First-principles data

LiBaGaN2 (P2_1/c) by r²SCAN+rVV10 => energy of formation -0.71 eV per atom
Ti2NbTc3 (Cmmm) by r2SCAN => energy of formation -0.52 eV per atom
Cs2RbBi2Ta3O12 (Cm) by r²SCAN+rVV10 => energy of formation -2.42 eV per atom
Ni2CuSi (I4/mmm) by r2SCAN => energy of formation -0.34 eV per atom